Simulation summary

Calculations on Zn occupying an interfacial Si site in the coincidence-matched Si-terminated CoSi2(111)/Ta-terminated WC-type TaN(0001) heterostructure (one impurity atom per 0.86 nm², near-coincidence match of 7:12 surface cells, in-plane rotation 10.9°, misfit accommodated by straining TaN -2.2% and -2.2%) with RPBE (remark: not checked against measurements; an idealized interface, with no sites tried inside the TaN) yield an energy of the solute at its most stable segregation site minus that on a substitutional site in bulk CoSi2 of -0.53 eV.